Simulation summary

A Mo atom (bonded to 5 S at 2.36 to 2.38 Å; 2.3 Å from the defect's centre; 3.0 Å into the monolayer MoS2 from the other interface) at an S vacancy (charge -1; spin moment 1 μB; 1.6 Å into the monolayer MoS2 from the interface) in a stack of amorphous Al2O3/monolayer MoS2 stack was studied in PBEsol ΔSCF on HSE06+D3(BJ) geometries (remark: atoms' shifts narrowly missed their lab check; one small model of the interface; includes a move of the unpaired electrons, which photoemission may not show), where its final-state (screening) part of the Mo 3d shift (relative to the mean line inside the monolayer MoS2 without the defect) equals -0.20 eV.